Simulation summary

NaNbSeS (space group P-6m2, hexagonal) was studied in DFT (LDA) (remark: without LO-TO splitting), where its top optical phonon equals 414 cm⁻¹.
A Sc-for-Mg substitution in magnesium osmium hydride Mg2OsH6 (space group Fm-3m, cubic) (site fraction 1/8) was studied in DFT-PBEsol, where its lattice constant a equals 6.617 Å, its mean distance from the doped site to its 12 nearest neighbours equals 2.300 Å and its change in volume per atom equals 0.197 %.
Within SevenNet-l3i5 (machine-learned potential), the (110) surface of NiCu2 (space group Fm-3m) (7.5 Å film) is found to have a surface energy of 1.23 J/m².
Within LAK, delta-ZnCl2 is found to have a mean electron mass of 0.44 electron masses.
In2AlGaO6 (space group R3) was studied in r²SCAN+D3(BJ), where its energy of mixing from InGaO3 and InAlO3 in the R32 structure equals -1.221 meV/atom.
Within DFT-r2SCAN, the (010) surface of CdZnSe2 (space group Pmc21) (14.4 Å film) is found to have a surface energy of 0.36 J/m².
Within DFT-PBEsol, a neutral N vacancy (site 2 of 4) in SnGeSiN4 (space group Cc) (28-atom cell) (remark: doubtful: the moment doesn't fit the electron count, so bands are partly filled on this k-mesh) is found to have a net spin moment of the cell of 0.885 μB and a largest spin moment on one atom of 0.129 μB.
ordered PdSi0.5Ge0.5 (space group Pmc2_1, orthorhombic) was studied in DFT-PBEsol, where its density of states within about 0.4 eV of the Fermi level equals 0.274 states/eV per atom.